According to r2SCAN with spin–orbit coupling, electrons in GeAs4Se8 [F-43m] (remark: The undoped crystal's own electrons and holes change the coefficient by 10 μV/K or more up to 10¹⁸ per cm³ at 600 K and up to 10¹⁹ at 900 K, and the second set's often at heavier doping and lower temperature too. Those values hang on the gap, and on giving electrons and holes the same relaxation time. r2SCAN usually makes a gap too narrow. HSE06 gives these bands a gap of 0.85 eV) has a Seebeck coefficient at 600 K and a carrier concentration of 1e+18 cm⁻³ of -433 uV/K, a Seebeck coefficient at 600 K and a carrier concentration of 1e+19 cm⁻³ of -315 uV/K, a Seebeck coefficient at 600 K and a carrier concentration of 1e+20 cm⁻³ of -146 uV/K and a Seebeck coefficient at 600 K and a carrier concentration of 1e+21 cm⁻³ of -38 uV/K.

According to HSE06 with spin–orbit coupling, holes in Mg2TeS [R3m] has a Seebeck coefficient at 600 K and a carrier concentration of 1e+18 cm⁻³ of 562 uV/K, a Seebeck coefficient at 600 K and a carrier concentration of 1e+19 cm⁻³ of 364 uV/K, a Seebeck coefficient at 600 K and a carrier concentration of 1e+20 cm⁻³ of 170 uV/K and a Seebeck coefficient at 600 K and a carrier concentration of 1e+21 cm⁻³ of 39 uV/K.

According to r2SCAN with spin–orbit coupling, electrons in Th(NO3)2(OH)2·2H2O [C2/c] (remark: The electrons are so heavy that they may hop rather than move in bands, which the calculation assumes) has a Seebeck coefficient at 600 K and a carrier concentration of 1e+18 cm⁻³ of -753 uV/K, a Seebeck coefficient at 600 K and a carrier concentration of 1e+19 cm⁻³ of -554 uV/K, a Seebeck coefficient at 600 K and a carrier concentration of 1e+20 cm⁻³ of -356 uV/K and a Seebeck coefficient at 600 K and a carrier concentration of 1e+21 cm⁻³ of -157 uV/K.

At the HSE06 with spin–orbit coupling level, hole transport in Ag$_3$Ga(PO$_4$)$_2$ [C2/m] shows a Seebeck coefficient at 600 K and a carrier concentration of 1e+18 cm⁻³ of 790 uV/K, a Seebeck coefficient at 600 K and a carrier concentration of 1e+19 cm⁻³ of 591 uV/K, a Seebeck coefficient at 600 K and a carrier concentration of 1e+20 cm⁻³ of 393 uV/K and a Seebeck coefficient at 600 K and a carrier concentration of 1e+21 cm⁻³ of 192 uV/K.

At the HSE06 with spin–orbit coupling level, hole transport in CaAu$_2$(SO$_4$)$_4$ [C2/m] (remark: The holes are so heavy that they may hop rather than move in bands, which the calculation assumes) shows a Seebeck coefficient at 600 K and a carrier concentration of 1e+18 cm⁻³ of 805 uV/K, a Seebeck coefficient at 600 K and a carrier concentration of 1e+19 cm⁻³ of 606 uV/K, a Seebeck coefficient at 600 K and a carrier concentration of 1e+20 cm⁻³ of 408 uV/K and a Seebeck coefficient at 600 K and a carrier concentration of 1e+21 cm⁻³ of 205 uV/K.

At the HSE06 with spin–orbit coupling level, electrons in C12H8O14Sr2 [P-1] (remark: The electrons are so heavy that they may hop rather than move in bands, which the calculation assumes) shows a Seebeck coefficient at 600 K and a carrier concentration of 1e+18 cm⁻³ of -730 uV/K, a Seebeck coefficient at 600 K and a carrier concentration of 1e+19 cm⁻³ of -532 uV/K, a Seebeck coefficient at 600 K and a carrier concentration of 1e+20 cm⁻³ of -332 uV/K and a Seebeck coefficient at 600 K and a carrier concentration of 1e+21 cm⁻³ of -119 uV/K.

According to r2SCAN with spin–orbit coupling, hole transport in LiErGe [P$\bar{6}$2m] (remark: The undoped crystal's own electrons and holes change the coefficient by 10 μV/K or more up to 10²⁰ per cm³ at 300 K, up to 10²⁰ at 600 K and up to 10²¹ at 900 K, and the second set's often at heavier doping and lower temperature too. Those values, of which some even have their sign reversed, hang on the overlap, and on giving electrons and holes the same relaxation time. r2SCAN can close a real gap. In the DFT code and without spin-orbit coupling, HSE06 gives these bands no gap) has a Seebeck coefficient at 600 K and a carrier concentration of 1e+18 cm⁻³ of -30 uV/K, a Seebeck coefficient at 600 K and a carrier concentration of 1e+19 cm⁻³ of -27 uV/K, a Seebeck coefficient at 600 K and a carrier concentration of 1e+20 cm⁻³ of 8 uV/K and a Seebeck coefficient at 600 K and a carrier concentration of 1e+21 cm⁻³ of 60 uV/K.

According to r2SCAN with spin–orbit coupling, conduction-band electrons in Y$_2$Be$_2$GeO$_7$ [P$\bar{4}$2$_1$m] has a Seebeck coefficient at 600 K and a carrier concentration of 1e+18 cm⁻³ of -506 uV/K, a Seebeck coefficient at 600 K and a carrier concentration of 1e+19 cm⁻³ of -310 uV/K, a Seebeck coefficient at 600 K and a carrier concentration of 1e+20 cm⁻³ of -133 uV/K and a Seebeck coefficient at 600 K and a carrier concentration of 1e+21 cm⁻³ of -28 uV/K.